Computed values

HSE06 predicts that Au on the Zn site in ZnO (relaxed off-site Au configuration, -1 charge state) has an on-site force constant of Au (softest direction) of 4.4 eV/Å², an on-site force constant of Au (intermediate direction) of 6.7 eV/Å² and an on-site force constant of Au (stiffest direction) of 22.8 eV/Å².
r2SCAN gives Au on the Si site in 4H-SiC (4H, Si(h) site, neutral charge state, 3 unpaired electrons) an on-site force constant of Au (softest direction) of 12.4 eV/Å², an on-site force constant of Au (intermediate direction) of 12.6 eV/Å² and an on-site force constant of Au (stiffest direction) of 12.6 eV/Å².
r2SCAN predicts that Au on In's site in ZnInGaO4 (R3m) (ordered model, charge +2) has an on-site force constant of Au (softest direction) of 35.5 eV/Å², an on-site force constant of Au (intermediate direction) of 45.2 eV/Å² and an on-site force constant of Au (stiffest direction) of 45.2 eV/Å².